{"formula": "LaSnSb2", "sg": "P4/mmm, #123", "xc": "r2SCAN+rVV10", "DOS(E_F) [per eV per atom]": 0.57}
{"formula": "Sc2Ir3Al9", "sg": "Cmcm", "xc": "DFT (r2SCAN)", "imaginary part of the interband dielectric function at 0.5 eV": 33, "imaginary part of the interband dielectric function at 0.75 eV": 23, "imaginary part of the interband dielectric function at 1 eV": 14, "imaginary part of the interband dielectric function at 1.25 eV": 13, "imaginary part of the interband dielectric function at 1.5 eV": 17, "imaginary part of the interband dielectric function at 2 eV": 20}
{"formula": "La2Se5", "sg": "Cmcm, #63", "xc": "r2SCAN+rVV10", "L*": 78, "CIELAB a* (+ red, − green)": 0.00, "yellowness (b*)": 43, "C*_ab": 43}
{"formula": "Pr5C2Br8", "sg": "P-1", "xc": "r2SCAN+rVV10 shifted to the HSE06 gap", "remark": "4f levels left out", "computed blueshift of the absorption onset from the bandgap [eV]": 0.18, "absorption threshold for vertical transitions at α = 10 μm⁻¹ [eV]": 1.10, "ideal solar cell efficiency η (thickness L = 0.5 μm, direct absorption) [%]": 20.5}
{"formula": "BaPtGe3", "sg": "I4mm, #107", "xc": "DFT (r2SCAN)", "V_zz(Ba) [×10²¹ V/m²]": 2.18, "EFG asymmetry parameter η at the Ba site": 0.00, "magnitude of the Ba quadrupole coupling constant [MHz]": 12.4, "highest pure quadrupole resonance frequency of barium [MHz]": 6.21}
{"formula": "wadsleyite (Mg2SiO4)", "xc": "DFT (r2SCAN)", "electron effective mass along the b axis [mₑ]": 0.39, "effective electron mass in the c direction [mₑ]": 0.42, "electron effective mass along a [mₑ]": 0.43}
{"formula": "monoclinic Gd2Mo3O12", "xc": "DFT (r2SCAN)", "electron effective mass m* [mₑ]": 3.10}
{"formula": "CrMn3Ge", "sg": "Cm, #8", "xc": "DFT (r2SCAN)", "ρλ along the worst axis [×10⁻¹⁶ Ω m²]": 28.9}
{"formula": "Hf2ZrPdCu2Al3", "sg": "Amm2", "xc": "DFT (r2SCAN)", "V_zz(Cu) [×10²¹ V/m²]": -3.56, "EFG asymmetry parameter η at the Cu site": 0.19, "magnitude of the Cu quadrupole coupling constant [MHz]": 18.9, "highest pure quadrupole resonance frequency of copper [MHz]": 9.53}
{"formula": "CH3NH3SnCl3", "sg": "Pm, #6", "xc": "r2SCAN+rVV10", "mean atoms-in-molecules (AIM) basin volume for N [Å³]": 13.1, "mean atoms-in-molecules (AIM) basin volume for H [Å³]": 5.1, "mean atoms-in-molecules (AIM) basin volume for Sn [Å³]": 23.4, "mean atoms-in-molecules (AIM) basin volume for C [Å³]": 10.3, "mean atoms-in-molecules (AIM) basin volume for Cl [Å³]": 33.1}
{"formula": "rutile-type NiF2", "xc": "r2SCAN+U", "electron effective mass m* [mₑ]": 2.50}
{"formula": "LiSm2IrO6", "sg": "P21/c, #14", "xc": "DFT (r2SCAN)", "ratio of bulk modulus to shear modulus": 2.18, "longitudinal elastic wave velocity (v_l) [km s⁻¹]": 5.02, "shear wave velocity [km s⁻¹]": 2.68, "average sound speed v_avg [km s⁻¹]": 2.99, "characteristic Debye temperature Θ [K]": 392, "κ_L,min [W/m·K]": 1.1}
{"formula": "BaLaMg6", "sg": "Amm2, #38", "xc": "DFT (r2SCAN)", "R at λ = 450 nm [%]": 55, "R at λ = 550 nm [%]": 62, "R at λ = 633 nm [%]": 67, "R at λ = 650 nm [%]": 67}
{"formula": "BiGeTe3", "sg": "P21/m, #11", "xc": "r2SCAN+rVV10", "unscreened Drude ħω_p [eV]": 2.76, "lowest of the three principal unscreened plasma energies [eV]": 1.22, "lowest-energy plasmon [eV]": 16.57, "opaque-surface solar absorptance α_sol [%]": 48, "visible light transmittance of a 10 nm film [%]": 11, "energy width ΔE of the hyperbolic window [eV]": 0.00}
{"formula": "Na2InSbSe4", "sg": "P2/m, #10", "xc": "r2SCAN+rVV10", "average net Bader charge per Na atom [e]": 0.85, "average net Bader charge per In atom [e]": 1.27, "average net Bader charge per Sb atom [e]": 1.09, "average net Bader charge per Se atom [e]": -1.01}
{"formula": "K2BaFeO4", "sg": "I-4, #82", "xc": "r2SCAN+U shifted to the HSE06 gap", "refractive index in the long-wavelength limit": 1.86, "high-frequency relative permittivity": 3.47, "real part of the complex refractive index at 589 nm": 1.94, "optical anisotropy Δn in the long-wavelength limit": 0.214, "optical birefringence at 589 nm": 0.265, "constringence": 13}
{"formula": "C6H7BrN2O2", "sg": "Fdd2, #43", "xc": "r2SCAN+rVV10 shifted to the HSE06 gap", "absorption threshold for vertical transitions at α = 1 μm⁻¹ [eV]": 3.14, "computed blueshift of the absorption onset from the bandgap [eV]": 0.03, "absorption threshold for vertical transitions at α = 10 μm⁻¹ [eV]": 4.14, "direct optical absorption coefficient α at λ = 589 nm [per μm]": 0.00, "ideal solar cell efficiency η (thickness L = 0.5 μm, direct absorption) [%]": 3.1}
{"formula": "TmHBrCl", "sg": "P63mc, #186", "xc": "r2SCAN+rVV10", "effective mass of electrons in the (001) plane [mₑ]": 1.3, "effective electron mass in the c direction [mₑ]": 1.1}
{"formula": "C10H13BiI2O2", "sg": "C2/c, #15", "xc": "r2SCAN+SOC", "bandgap (r2SCAN, SOC included) [eV]": 2.54}
{"formula": "NaTl2YF6", "sg": "C2/m, #12", "xc": "DFT (r2SCAN)", "Tl 6s orbital occupancy per atom": 1.9, "occupied Tl 6s band centre relative to the VBM [eV]": -1.76, "Tl 6p orbital occupancy per atom": 0.4, "occupied Tl 6p band centre relative to the VBM [eV]": -2.40, "Y 4d orbital occupancy per atom": 1.0, "occupied Y 4d band centre relative to the VBM [eV]": -2.91}
{"formula": "Cs3As", "sg": "P63cm, #185", "xc": "r2SCAN+rVV10", "density-of-states mass of conduction electrons [mₑ]": 0.25, "N_c at 300 K [cm⁻³]": 3.2e+18, "energy separation between the two lowest conduction bands [eV]": 0.64, "effective mass of a hole (m*_h) [mₑ]": 3.5, "density of states effective mass of holes [mₑ]": 9.3, "effective density of states for holes at T = 300 K [cm⁻³]": 7.2e+20}
{"formula": "Na2CaPuCl8", "sg": "P2/m, #10", "xc": "r2SCAN+rVV10", "density-of-states mass of conduction electrons [mₑ]": 10, "N_c at 300 K [cm⁻³]": 8.4e+20, "ΔE to next CB (same spin) [eV]": 0.06, "ΔE from CBM to opposite-spin CBM [eV]": 1.10, "effective mass of a hole (m*_h) [mₑ]": 16, "density of states effective mass of holes [mₑ]": 8.0}
{"formula": "ordered Mg0.2Cd0.8Se", "sg": "R3m, #160", "xc": "r2SCAN+rVV10", "elastic tensor component C11 [GPa]": 78.1, "elastic tensor component C12 [GPa]": 43.1, "elastic tensor component C13 [GPa]": 38.3, "elastic tensor component C33 [GPa]": 82.8, "elastic tensor component C44 [GPa]": 12.9, "elastic tensor component C14 [GPa]": -6.7}
{"formula": "SrYPd2In4", "sg": "Amm2, #38", "xc": "DFT (r2SCAN)", "Y 4d orbital occupancy per atom": 1.9, "centre of gravity of the occupied Y 4d states with respect to the Fermi energy [eV]": -2.29, "Pd 4d orbital occupancy per atom": 9.4, "centre of gravity of the occupied Pd 4d states with respect to the Fermi energy [eV]": -3.29, "In 5s orbital occupancy per atom": 1.2, "centre of gravity of the occupied In 5s states with respect to the Fermi energy [eV]": -5.82}
{"formula": "Zr2Ni9Ga", "sg": "P4/mmm", "xc": "DFT (r2SCAN)", "net magnetization [μB per atom]": 0.0}
{"formula": "C6H9NO3", "sg": "Pca21, #29", "xc": "r2SCAN+rVV10", "average net Bader charge per C atom [e]": 0.69, "average net Bader charge per H atom [e]": 0.09, "average net Bader charge per O atom [e]": -1.20, "average net Bader charge per N atom [e]": -1.32}
{"formula": "RbK4Np3O12", "sg": "Im-3m, #229", "xc": "DFT (r2SCAN)", "formation enthalpy [eV atom⁻¹]": -2.7}
{"formula": "La6Al3S14", "sg": "P3, #143", "xc": "DFT (r2SCAN)", "DOS(E_F) [per eV per atom]": 0.39}
{"formula": "Sr2Au4Zn3Bi", "sg": "P-4m2, #115", "xc": "DFT (r2SCAN)", "mean atomic volume [Å^3/atom]": 23}
{"formula": "Zr6RuBr15", "sg": "Im-3m, #229", "xc": "r2SCAN+rVV10", "net magnetization [μB per atom]": 0.0}
{"formula": "FeGa(BO3)2", "sg": "R-3, #148", "xc": "hybrid DFT (HSE06)", "largest unsigned sphere-projected magnetic moment among iron sites [μB]": 4.13}
{"formula": "Ca6Au5Bi", "sg": "Cmmm, #65", "xc": "DFT (r2SCAN)", "mean atoms-in-molecules (AIM) basin volume for Ca [Å³]": 14.1, "mean atoms-in-molecules (AIM) basin volume for Au [Å³]": 34.1, "mean atoms-in-molecules (AIM) basin volume for Bi [Å³]": 41.1}